Computed values

rearranged form of amorphous Si3N4 with NH2 and NH, then modified (added HCl: 3.4 per nm²), recoil ejection of SiCl(NH2) from the surface, kick along the outward normal to the group SiCl(NH2) as a whole, which has 2 Si-N bonds to the surface and whose Si lies 1.89 Å below the highest atom, 1.16 nm² cell at 0 K, one trajectory after a recoil of 17.62 eV / r2SCAN molecular dynamics (remark: a learned potential made the glass) / magnetisation integrated within the SiCl(NH2) group's atomic spheres at t = 92.47 fs 0.04 μB / magnetisation integrated within the SiCl(NH2) group's atomic spheres at t = 110.47 fs 0.00 μB / magnetisation integrated within the SiCl(NH2) group's atomic spheres at t = 127.6 fs 0.00 μB